Computed values

formula	symmetry	system	method	remark	maximum atomic displacement in the host lattice [Å]
Cd2MgTe7Zn4	R3m, #160	neutral O at an interstitial site (O_i), 42-atom cell	HSE06	-	0.409
Hf4NbCN4	R3m	neutral H interstitial, 30-atom cell	r2SCAN	-	0.181
Hf3S4Se2	P31m	neutral S interstitial, 27-atom cell	r2SCAN+D3(BJ)	-	0.993
Br2Cs2ORb2	I4/mmm, #139	neutral Li at an interstitial site (Li_i), 35-atom cell	r2SCAN	-	0.805
Ba3CaRu2O9	P63/mmc	neutral Ni interstitial, 30-atom cell	HSE06	not the ground state	0.571
tribarium silicate	P-43m, #215	neutral He at an interstitial site (He_i), 36-atom cell	r2SCAN	doubtful: the cells may differ in a second way, such as a distortion that only some of them made, so their differences needn't come from the stated change	1.557
Zr4PdAg	P4/mmm	neutral Pd-on-Ag antisite, 24-atom cell	r2SCAN	-	0.038
IrLa4PdTe2	P2/m, #10	neutral C at an interstitial site (C_i), 32-atom cell	r2SCAN	-	1.626
BiIn3Mg12	P4/mmm, #123	neutral C at an interstitial site (C_i), 32-atom cell	r2SCAN	-	0.131
K3NaSn2Zn2	Pm, #6	neutral H at an interstitial site (H_i), 32-atom cell	r2SCAN	-	0.312
HC2N3	Cmc21, #36	neutral N self-interstitial (N_i), 48-atom cell	HSE06	-	0.803
CaMg4Rh	Pmma, #51	neutral Mg-site vacancy (V_Mg) (5-fold site), 24-atom cell	r2SCAN	-	0.141
cubic antiperovskite Ca3OSi	-	neutral Si self-interstitial (Si_i), 40-atom cell	r2SCAN	-	1.162
BaIr4La8	P-1, #2	neutral N at an interstitial site (N_i), 26-atom cell	r2SCAN	-	0.353
CsH4KPd	I-4m2, #119	neutral H self-interstitial (H_i), 56-atom cell	HSE06	-	0.130
Ba3Ga2	P4/mbm	neutral Ga interstitial, 30-atom cell	r2SCAN	-	0.534
CdHg3SeTe3	Amm2, #38	neutral Se self-interstitial (Se_i), 32-atom cell	r2SCAN	-	1.027
Ag2Au3	P4/m, #83	neutral Ag self-interstitial (Ag_i), 30-atom cell	r2SCAN	-	1.193
N5NbTi2Zr2	R3m, #160	neutral Zr-site vacancy (V_Zr) (site 2 of 2), 40-atom cell	r2SCAN	doubtful: the cells may differ in a second way, such as a distortion that only some of them made, so their differences needn't come from the stated change	0.123
Al3InZr12	P4/mmm, #123	neutral Al self-interstitial (Al_i), 32-atom cell	r2SCAN	doubtful: the result may have an error that comes from the set-up or the analysis	2.125
Ag2AuF6Ga	C2/m, #12	neutral O at an interstitial site (O_i), 30-atom cell	r2SCAN	-	0.395
Mo2STe3	P3m1, #156	neutral O at an interstitial site (O_i), 36-atom cell	r2SCAN+rVV10	-	0.068
AgAl5	P4/mmm, #123	neutral H at an interstitial site (H_i), 24-atom cell	r2SCAN	-	0.117
BiInMg14	P4/mmm, #123	neutral Mg self-interstitial (Mg_i), 32-atom cell	r2SCAN	-	1.447